First-principles data

Q: What does DD-RSH-CAM give for the point defect Rh_Al in ordered Ga0.25Al0.75P (P-43m) (alloy with an ordered atomic arrangement)?
A: The nearest-neighbor Rh-P distance (charge state +2) is 2.26 Å, the Rh dopant offset from the lattice site at q = +2 is 0.01 Å, the nearest-neighbor Rh-P distance (charge state +1) is 2.28 Å, the Rh dopant offset from the lattice site at q = +1 is 0.07 Å, the nearest-neighbor Rh-P distance (charge state 0) is 2.32 Å and the Rh dopant offset from the lattice site at q = 0 is 0.00 Å.